We ran r2SCAN+rVV10 on perovskite-phase BaTiO3 with Nd occupying 1 of the Ba sites and Al occupying 1 of the Ti sites in 8 formula units (space group R3m, single quasi-random configuration, relaxed stress-free cell) (remark: not checked against measurements) and found that its mean Ba–X distance (X = bonded atom) is 2.814 Å, its shortest Ba–ligand distance is 2.751 Å, its effective CN of Ba atoms is 11.9, its maximum Ba displacement from the ideal position is 0.07 Å, its mean Nd–X distance (X = bonded atom) is 2.657 Å and its shortest Nd–ligand distance is 2.498 Å.
When Ruddlesden-Popper Ba4Zr3O10 ((001) film at -2% biaxial strain, space group Cmce) is calculated with r2SCAN+rVV10 (remark: not checked against measurements; the Ruddlesden-Popper cell can't hold tilts that may lower it), the mean Ba–X distance (X = bonded atom) is 2.876 Å, the shortest Ba–ligand distance is 2.666 Å, the effective CN of Ba atoms is 9.9, the maximum Ba displacement from the ideal position is 0.08 Å, the mean Zr–X distance (X = bonded atom) is 2.083 Å and the shortest Zr–ligand distance is 2.062 Å.